compound, case, theory, remark, thermochemical threshold energy at 0 K [eV]
the gas-phase dissociative electron attachment e⁻ + CF3SH → CF3S⁻ + H, parent molecule: trifluoromethanethiol, PBE0-D3(BJ)//ωB97X-D3(BJ), not checked against measurements, 0.53
gas-phase electron-impact dissociative ionization e + HfH2Cl → HfH2⁺ + Cl + 2e, -, r²SCAN-D4//ωB97X-D3(BJ), not checked against measurements, 12.62
gas-phase ion-pair formation e⁻ + GeH(NMe2) → GeH⁺ + NMe2⁻ + e⁻, -, CCSD(T)//ωB97X-D3(BJ), not checked against measurements, 10.67
gas-phase ion-pair formation e⁻ + SnH2(OMe2) → SnH2⁻ + Me2O⁺ + e⁻, -, ωB97M-V//ωB97X-D3(BJ), not checked against measurements, 9.24
gas-phase electron-impact dissociative ionization SeH(SiH3) + e⁻ → H⁺ + Se(SiH3) + 2e⁻, -, CCSD(T)//ωB97X-D3(BJ), not checked against measurements, 16.87
gas-phase ion-pair formation e⁻ + Ni(EtCp)F → Ni(EtCp)⁺ + F⁻ + e⁻, -, ωB97M-V//ωB97X-D3(BJ), not checked against measurements; a ground state's spin is unsure, 8.52
dissociative attachment process e + GeF3I → F⁻ + GeF2I in the gas phase, -, PBE0-D3(BJ)//ωB97X-D3(BJ), not checked against measurements, 1.69
polar dissociation of an isolated GeCl3(NSi2H6) molecule to GeCl2(NSi2H6)⁺ and Cl⁻ by electron impact, -, r²SCAN-D4//ωB97X-D3(BJ), not checked against measurements, 7.86
the gas-phase dissociative electron attachment e⁻ + Ge(GeH3)Cl3 → Ge(GeH3)Cl2 + Cl⁻, -, PBE0-D3(BJ)//ωB97X-D3(BJ), not checked against measurements, 0.28
the gas-phase dissociative electron attachment e⁻ + SiMe(OSiH3) → SiMe⁻ + SiH3O, -, CCSD(T)//ωB97X-D3(BJ), not checked against measurements, 4.62
"dissociative (e,2e) ionization of gas-phase IrF2(NH2) to NH2⁺ and neutral IrF2", -, PBE0-D3(BJ)//ωB97X-D3(BJ), not checked against measurements, 13.73
the gas-phase ion-pair formation e⁻ + RhFCl → RhF⁺ + Cl⁻ + e⁻, -, ωB97M-V//ωB97X-D3(BJ), not checked against measurements, 9.00
SbBr2⁻ + H dissociation channel of electron attachment to an isolated SbHBr2 molecule, -, PBE0-D3(BJ)//ωB97X-D3(BJ), not checked against measurements; a ground state's spin is unsure, 0.49
gas-phase dissociative electron attachment e⁻ + SbH2(NMe2) → SbH(NMe2) + H⁻, -, B2GP-PLYP-D3(BJ)//ωB97X-D3(BJ), not checked against measurements, 2.04
gas-phase dissociative ionization e⁻ + Mo(NtBu)Me2 → MoMe2⁺ + NtBu + 2 e⁻, -, PBE0-D3(BJ)//ωB97X-D3(BJ), not checked against measurements, 11.72
gas-phase dissociative ionization e⁻ + ZnEt2(NH3) → ZnEt2 + NH3⁺ + 2 e⁻, -, ωB97M-V//ωB97X-D3(BJ), not checked against measurements, 10.45